{"compound": "Al2GaInN4", "space_group": "P-42m, no. 111", "system": "biaxial ε_∥ = +0.8%, (110) plane", "method": "PET-OMat-S (machine-learned potential)", "volume [Å³/atom]": 12}
{"compound": "Al2GaInP2Sb2", "space_group": "P2, no. 3", "method": "HSE06", "lattice constant a [Å]": 5.889, "lattice constant b [Å]": 5.935, "lattice constant c [Å]": 5.910, "density [g/cm³]": 4.373, "mean distance to the nearest neighbour [Å]": 2.497, "β of the conventional cell [°]": 90.36}
{"compound": "YTiGe", "space_group": "P4/nmm", "system": "on the lattice of YZrGe", "method": "HSE06", "lowest optical phonon at the zone centre (negative if imaginary) [cm⁻¹]": 103.0}
{"compound": "MoTi3Si2", "space_group": "Cmmm, no. 65", "method": "PBEsol", "phonon-limited resistivity at 300 K [μΩ cm]": 53}
{"compound": "KNaHgTe2", "space_group": "I-4m2", "method": "PBEsol", "bulk modulus [GPa]": 20}
{"compound": "Ti3SiC", "space_group": "Pm-3m, no. 221", "system": "at the lattice parameters of Ti3GaC", "method": "SG4", "lowest optical phonon at the zone centre (negative if imaginary) [cm⁻¹]": 141.1}
{"compound": "RhPtB2", "space_group": "I-4m2, no. 119", "system": "under 4.5 GPa", "method": "PBEsol+DMFT", "largest lasting moment of a d shell in the paramagnet [μB]": 0.102, "largest instantaneous moment of a d shell [μB]": 1.250, "mass enhancement of the quasiparticles": 1.091}
{"compound": "Ag2CaSiSe2S2", "space_group": "C2, no. 5", "method": "r²SCAN", "energy of formation [eV/atom]": -0.9}